{"compound": "alpha-quartz silicon dioxide", "space_group": "P3_221", "system": "Zr–Zr complex (ZrSi–ZrSi), overall spin moment 0 μB when the defect charge is 0, 1 μB when it is -1, metastable arrangement when it is 0", "method": "DD-r2SCAN", "remark": "the same atoms are lower as another defect; the pair isn't bound at some charges; such values missed their lab check", "vertical optical ionization energy, electron to the conduction band, initial charge state -1 [eV]": 4.00, "vertical luminescence energy for valence-band hole capture, initial defect charge -1 [eV]": 6.58}
{"compound": "RuAl", "space_group": "Pm-3m", "system": "Mn-O pair (Mn on Al's site and interstitial O), CsCl type structure, 108-site supercell, 4.50 Å apart, sharing no host neighbours, O beside 2 Al and 3 Ru", "method": "r2SCAN meta-GGA", "relaxation volume difference ΔΩ_rel (pair minus sum of isolated defects) [Å3]": -0.1, "maximum host-atom displacement [angstrom]": 0.32, "Bader charge on Mn [e]": 0.71, "minimum Mn-Ru distance [angstrom]": 2.55, "distance of the manganese atom from its nominal lattice position [angstrom]": 0.02, "Bader charge on O [e]": -1.42}
{"compound": "Cr at the [1-100](11-24) STGB in hcp Ru (tilt axis [1-100], boundary plane (11-24))", "system": "1 solute atom per 0.65 nm²", "method": "RPBE", "remark": "the same calculation in r2SCAN missed its lab check", "segregation energy at the most stable site, relative to a substitutional site in bulk Ru (negative = favorable segregation) [eV]": -0.36}
{"compound": "protolytic elimination of CH4 from In(CH3)3 + CH3CH2OH to form In(CH3CH2O)(CH3)2 in the gas phase", "method": "ωB97X-D3(BJ)", "molar activation entropy from infinitely separated reactants along the singlet reaction path at 1 bar and 298 K [J/(mol K)]": -175.5, "zero-point energy correction to the activation enthalpy from separated reactants (singlet pathway) [kJ/mol]": -5.1}
{"compound": "ordered Hf0.5Zr0.5O2", "space_group": "Pc", "system": "Si–F complex (SiHf–FO), polar orthorhombic phase, Hf and Zr in alternate (001) planes, charge 0, spin 1/2, on the O site with 2 Hf and 1 Zr at a mean 2.11 Å, about C1 symmetry, nucleus: Si with 3 O at 1.68 to 1.72 Å, part of the defect and with the most spin", "method": "HSE06 hybrid DFT", "remark": "this charge is never the stable one; the isotropic part lacks core polarization", "²⁹Si a_iso [MHz]": -1647, "A_dip(²⁹Si) (A∥ = A_iso + 2A_dip) [MHz]": -58.1}
{"compound": "amorphous 1:2:1 indium-gallium-zinc oxide", "system": "In atom (bonded to 4 O; to 6 O without the defect; 3.38 Å from the defect) at an O vacancy holding one H (charge +1; as H on metal; the missing O was bonded to 1 In and 2 Ga; nearest metals Ga at 1.8 Å, Ga at 2.2 Å, In at 3.3 Å, In at 3.4 Å and Ga at 3.5 Å)", "method": "r2SCAN meta-GGA", "remark": "such values missed their lab check, which had only other elements; a learned potential made the glass", "C_Q(¹¹⁵In) [MHz]": -290, "quadrupolar asymmetry": 0.32}
{"compound": "H3O⁺-promoted hydrolysis in water of the Zr-O bond in Zr(OSiH3)2(OH)-OSiH3, a cluster model of zirconium silicate", "system": "hydrolysis reaction, 3 additional explicit waters, etchant concentration 1 mol/L", "method": "LC-ωPBE-D3(BJ)/SMD//B3LYP-D4", "remark": "this method missed its lab check; the metal has fewer neighbors than in many solids, so may react far more easily than its film; the metal may hold too few waters; ωB97M-V's barriers on metals are below measured ones; forms with a further bridge, which can be much lower, were left out", "Gibbs energy of activation at 25 °C taken as the largest increase from the reactants or any preceding minimum [kJ/mol]": 46.1, "log₁₀(k_TST/s⁻¹) per bond (25 °C, [etchant] = 1 M)": 4.7}
{"compound": "a-Al2O3 with OH coverage of 7.2 nm⁻²", "system": "N atom (in C10H31N5Ta; bonded to 2 C and Ta; one of 4 alike) of reacted Ta(NMe2)5 (turned into C10H31N5Ta (with H from the slab, on O)), at a coverage of 0.45/nm²", "method": "PBEsol ΔSCF on r2SCAN+rVV10 geometries", "remark": "not checked against measurements; one small patch, and a learned potential made the glass; the surface is metastable, as it has a lower form; other products may be lower", "core-level N 1s binding-energy shift relative to N bonded to 2 C and Ta in gaseous Ta(NMe2)5, a mean over 5 such atoms [eV]": -0.04}
{"compound": "Si(111), with one CH3 on each top Si atom", "system": "one impact of a neutral 50 eV Ar atom, incident along the normal, on a line that passes 1.03 Å from H 2.3 Å above the top and 1.30 Å from H 2.3 Å above the top, slab at 0 K, depths below the host's highest atom, negative above it", "method": "r2SCAN molecular dynamics", "remark": "one trajectory, not a mean", "distance from the projectile to the nearest atom at 327.4 fs [angstrom]": 2.61}
{"compound": "GaN(10-10), with one OH on each top Ga and one H on each top N", "system": "etch step *Ga + *NH2 + HBr(g) → *Ga-Br + NH3(g) (HBr turning NH2 into NH3; once the site has reacted with 1 HBr), 0.99 nm² cell", "method": "r2SCAN+rVV10", "remark": "not checked against measurements; other bonds change too", "E_rxn (non-interacting products minus non-interacting reactants) [eV]": 0.15, "ΔE on going from isolated reactants to isolated products at the preferred site among those tested [eV]": 0.07}
{"compound": "β-Si3N4(10-10) with 4.5 NH2/nm² and 4.5 NH/nm²", "system": "band of the N-H stretch of weakly hydrogen-bonded NH bonded to Hf and Si (one mode per cell) at the reacting site after the step N-H* + Hf(NMe2)4 → N-Hf(NMe2)3* + HNMe2, supercell cross-section 1.3 nm²", "method": "r2SCAN+rVV10", "remark": "such values missed their lab check in r2SCAN+rVV10; the product may have lower forms", "ω_harm [1/cm]": 3504, "ν̃_harm with H replaced by ²H [1/cm]": 2557}
{"compound": "reaction SiF* + H* → HF* + Si* on Si-terminated ZrSi2(021) (axes c < a < b)", "method": "rev-vdW-DF2", "d_TS(F-Si), breaking bond [angstrom]": 2.00, "transition-state F–H distance for the bond being formed [angstrom]": 1.15, "magnitude of the TS imaginary frequency with the slab atoms held fixed [1/cm]": 822, "Q_ads^TS (Bader, net) [e]": -0.30, "ZPE correction to E_a,fwd [eV]": -0.09}